crystal  symmetry  case  method  remark  result
amorphous SiO2 with 4.1 OH per nm²  -  reaction O-H* + TiCl4 → O-TiCl3* + HCl at a full inhibitor layer of bis(dimethylamino)dimethylsilane (bound by SiMe2(NMe2)2 + H* → SiC4H12N* + C2H7N; 2.1 per nm²), less one molecule per cell,, 1.45 nm² cell, gas at 10 Pa  transition-state theory on optB88-vdW//r2SCAN+rVV10  not checked against measurements; one patch of a glass that a learned potential made; the reference layer relaxed to a lower form; the slab has a lower form; with estimated vibrations  Arrhenius activation energy of desorption of the gaseous product (250 °C) 0.28 eV; log10 of the rate constant of desorption of the gaseous product in s⁻¹ (250 °C) 12.5
gaseous LaF  -  -  PBE0-D3(BJ)  -  dipole moment 2.22 D; HOMO energy -4.08 eV; theoretical HOMO-LUMO gap 2.44 eV; zero-point energy 3.3 kJ/mol; standard entropy at 298 K 239 J/(mol K); harmonic wavenumber of the strongest infrared band 560 cm-1
diamond cubic Si  -  tin–iron defect pair (Sn_Si–Feᵢ), charge +1, spin 3/2, about C2v symmetry, nucleus: Si with 4 Si at 2.35 to 2.36 Å, 4.77 Å from the atom with the most spin, mean of 2 alike  DD-PBE0 on HSE06 geometries  the isotropic part lacks core polarization  isotropic ²⁹Si hyperfine coupling a 2.63 MHz; axial ²⁹Si hyperfine coupling b (A∥ = a + 2b) -0.12 MHz
monoclinic HfO2  P21/c  interstitial Hf, net spin 0 μB at charge 0 and 1 μB at charge -1  HSE06 hybrid DFT  such values missed their lab check  relaxation energy (charge 0, from the geometry of charge -1) 0.68 eV; Huang Rhys factor (charge 0, from the geometry of charge -1) 41; effective phonon energy (charge 0, along the 0/-1 configuration coordinate) 11 meV; effective phonon energy (charge -1, along the 0/-1 configuration coordinate) 17 meV
Si–O bond cleavage in Si(OH)₂F-OSiH₃ (a cluster model of SiO₂) by HCl in aqueous solution  -  direct reaction with 1 M pre-associated etchant without forming an adduct, 3 extra explicit solvent waters  LC-ωPBE-D3(BJ)/SMD//B3LYP-D4  this method missed its lab check  Gibbs energy of the reactant complex relative to the separated reactants (25 °C) 12.5 kJ/mol; Gibbs energy of the transition state relative to the separated reactants (Si-Cl forms, Si-O breaks and 2 H transfers, 25 °C) 87.1 kJ/mol; Gibbs energy of the product complex relative to the separated reactants (25 °C) 57.8 kJ/mol
wurtzite Ga₀.₇₅Sc₀.₂₅N alloyed with B at 4.17% of the cation sites  -  relaxed lattice parameters and positions (zero stress), one Ga₃₄Sc₁₂B₂N₄₈ SQS, no configurational averaging  DFT (PBEsol)  not checked against measurements  electromechanical coupling kt² 6.4 %
SnCl₄ adsorbate on a clean TiO₂(101) substrate (anatase phase)  -  molecularly adsorbed at 0.86 per nm²  rev-vdW-DF2//r2SCAN+rVV10  not checked against measurements  adsorption energy (negative if bound) -1.22 eV
bond-breaking step N₂O* → N₂* + oxygen adatom on ruthenium (0001) with a preadsorbed CO density of 7.9 nm⁻²  -  surface cell area 1.02 nm²  harmonic transition-state theory on optB88-vdW//rev-vdW-DF2  the same calculation in rev-vdW-DF2 missed its lab check on clean surfaces' barriers  log10 of the forward rate constant in s⁻¹ (200 °C) 10.0; log10 of the forward rate constant in s⁻¹ (300 °C) 10.6; log10 of the forward rate constant in s⁻¹ (400 °C) 11.0; log10 of the backward rate constant in s⁻¹ (300 °C, per site at unit coverages) -13.1; log10 of the reaction probability per collision from the gas (300 °C, if the layer doesn't block it) -0.1
amorphous phase of In-Ga-Zn-O with 4:2:3 cation stoichiometry  -  Ga atom (bonded to 5 O at 1.85 to 2.23 Å), pristine structure from quench run 6  HSE06 on r2SCAN geometries  such values missed their lab check; a learned potential made the glass; the sign means little, as η is near 1  quadrupole coupling C_Q of ⁷¹Ga 10.6 MHz
B4 ZnO  -  tin–tin defect pair (SnZn–SnZn), charge +2, atom: O with 2 Zn at 1.99 to 2.01 Å and 2 Sn at 2.15 Å, 2.1 Å from the defect  PBEsol ΔSCF on r2SCAN geometries  such values missed their lab check  core-level O 1s binding-energy shift (relative to the perfect crystal) 0.83 eV
amorphous Ga-Zn oxide (Ga:Zn = 1:2)  -  Ga atom (neighbours O at 1.86, 1.93, 1.98 and 1.99 Å; nearest metal Ga at 2.83 Å; 1.75 Å from the defect) with the most spin in its sphere at an O vacancy (charge +1; the missing O was bonded to 1 Ga and 2 Zn; nearest metals Ga at 1.8 Å, Zn at 2.1 Å, Zn at 2.3 Å, Zn at 3.2 Å and Ga at 3.4 Å)  LAK on r2SCAN geometries  not checked against measurements; a learned potential made the glass; it may ionize in a larger cell; the isotropic part lacks core polarization; this form is never the stable one in HSE06  isotropic ⁶⁹Ga hyperfine coupling 1560 MHz; principal ⁶⁹Ga hyperfine value (smallest in size) 1518 MHz; principal ⁶⁹Ga hyperfine value (middle in size) 1522 MHz; principal ⁶⁹Ga hyperfine value (largest in size) 1639 MHz
the reaction CC(C)O* → CCO* + C* on Mo(321)  -  -  rev-vdW-DF2  -  C-C distance in the transition state (breaking bond) 2.15 Å; magnitude of the transition state's imaginary frequency (rigid slab) 232 cm-1; net Bader charge on the adsorbate in the transition state -2.52 e; zero-point correction to the forward barrier -0.08 eV